When a neutral V(W) center (site 1 of 2) in orthorhombic ordered W0.75Mo0.25Si2 in #47 (24-atom cell, chemical potentials of the pure elements) is calculated with PET-OMAD-S (machine-learned potential), the formation energy is 3.5 eV.
We ran HSE06@PBE on trigonal ordered Ga0.5Al0.5P(11-20) in #156 (d_slab = 5.8 Å) and found that its ionization potential is 6.2 eV.
We ran PBE0@PBE on a (10-10)-cut slab of cadmium(II) telluride (film thickness ~12 Å) and found that its calculated smallest direct gap is 2.510 eV.
When a Tl(Hg) center in trigonal Cd2HgTe3 in #156 (site fraction 1/4) is calculated with LDA (remark: doubtful: the moment doesn't fit the electron count, so bands are partly filled on this k-mesh), the net spin moment of the cell is 0.554 μB and the largest spin moment on one atom is 0.104 μB.
When the (010) surface of La2PtAuAl6 in Cm (6.5 Å film) is calculated with PBEsol, the mean distance to the nearest neighbour is 2.636 Å, the distance between the film's outermost nuclei is 4.552 Å and the shortest distance between two atoms is 2.408 Å.
When a Ge(Tl) center in antiperovskite CTlY3 (site fraction 1/8) is calculated with PBEsol0, the net spin moment of the cell is 3 μB and the largest spin moment on one atom is 0.099 μB.
When C54-titanium disilicide(0 0 1) (d_slab = 10.7 Å) is calculated with r2SCAN, the density of states within about 0.2 eV of the Fermi level is 0.557 states/eV per atom.
When a neutral V(N) center (site 1 of 3) in trigonal CN5Zr6 in #164 (36-atom cell, chemical potentials of the pure elements) is calculated with r2SCAN (remark: doubtful), the formation energy is 3.5 eV.
When tetragonal CdS2SeZn2(1 0 0) in #119 (d_slab = 9.9 Å) is calculated with r2SCAN, the ionization potential is 6.0 eV.
We ran PBEsol on orthorhombic titanium digermanide(0 1 0) in #71 (d_slab = 8.8 Å) and found that its mean distance to the nearest neighbour is 2.705 Å, its distance between the film's outermost nuclei is 7.189 Å and its shortest distance between two atoms is 2.636 Å.
We ran PW91 on orthorhombic NiSi2Ti in #59 (remark: doubtful: it includes the strain energy of another functional's geometry) and found that its formation energy is -0.5 eV per atom.
We ran r2SCAN on a neutral V(O) center (site 5 of 5) in orthorhombic As3LaO9 in #20 (26-atom cell, chemical potentials of the pure elements) (remark: doubtful: it includes the strain energy of another functional's geometry) and found that its formation energy is 1.4 eV.
We ran rSCAN on a Si(P) center (next to 1 Al and 3 In) in trigonal ordered In0.75Al0.25P0.75As0.25 in #156 (16.7% Si-doped) (remark: doubtful) and found that its net spin moment of the cell is 0.094 μB and its largest spin moment on one atom is 0.025 μB.
When a two-dimensional crystal of orthorhombic ordered SnS0.5Se0.5 in #26 (2-layer slab) is calculated with rev-vdW-DF2 (remark: doubtful), the electron affinity is 3.6 eV.
When monoclinic elemental silicon(1 0 0) in #12 (H-capped slab of thickness 10.4 Å) is calculated with PBE, the electron affinity is 3.7 eV.
When trigonal CN2V2Zr(11-20) in #156 (d_slab = 7.6 Å) is calculated with PET-OMat-S (machine-learned potential), the surface energy is 2.0 J/m².